rev-vdW-DF2 run on K3BaSe2Br (P4/mmm) finished: hole mass (harmonic mean over directions) = 0.478 m_e, shear modulus (Hill average) = 10.71 GPa, Young's modulus (Hill average) = 27.20 GPa, elastic constant C11 = 47.71 GPa, elastic constant C12 = 6.83 GPa
PBEsol run on Sr2PtSO6 (C2/m) finished: lowest optical phonon at the zone centre (negative if imaginary) = 105.9 cm⁻¹, mean electronic relative permittivity = 3.914, long-wavelength refractive index (mean over directions) = 1.978
PBEsol run on WMoN2 (Pmc21) finished: formation energy = -0.51 eV/atom
LDA run on Cs2TaNbO6 (P4/mmm) finished: bulk modulus = 202 GPa
SevenNet-l3i5 (machine-learned potential) run on Y2ScAlO6 (P4/mmm) finished: volume = 11.7 Å³/atom
PBEsol run on ScGaN2 (P4/mmm), keeping the ScAlN2 lattice finished: bulk modulus = 261 GPa
PBEsol run on Hf3Ti3N4O6 (Cm), (001) in-plane biaxial strain of -1.2% finished: volume = 12.3 Å³/atom
rev-vdW-DF2 run on WMoTe4 (Cm), -1% biaxial strain in the (100) plane finished: energy relative to the unstrained cell = 2.601 meV/atom, mean in-plane stress, positive in tension = -1.501 GPa
rev-vdW-DF2 run on V2SbTe2 (P63/mmc), on the lattice of Ni2SbTe2 finished: net magnetic moment = 0.24 μB/atom
LDA run on Zr2CS MAX phase (P63/mmc), -1.2% biaxial strain in the (11-20) plane finished: density of states within about 0.2 eV of the Fermi level = 0.200 states/eV per atom
PBEsol run on InScO3 (Cm) finished: mean electron effective mass = 0.38 m_e
vdW-DF-C09 run on Sn2SSe (Pmn21), -0.5% [001] uniaxial strain finished: hole mass (harmonic mean over directions) = 0.244 m_e
PBEsol run on Sc2V2NiCu (P4/mmm) finished: density of states within about 0.2 eV of the Fermi level = 0.912 states/eV per atom
SevenNet-l3i5 (machine-learned potential) run on Sn7Si3 (R3m) finished: lowest optical phonon at the zone centre (negative if imaginary) = 23.66 cm⁻¹
EAM (force field) run on Fe2PtNi5 (Pmmm), (100) in-plane biaxial strain of -3.6% finished: energy relative to the unstrained cell = 17.75 meV/atom, mean in-plane stress, positive in tension = -7.755 GPa
rigid-ion Morse (force field) run on Mg2SnGeO6 (R3) finished: elastic constant C44 = 107.8 GPa, Poisson's ratio (Hill average) = 0.276, longitudinal speed of sound in a polycrystal = 8.018 km/s, transverse speed of sound in a polycrystal = 4.462 km/s, elastic Debye temperature = 677.9 K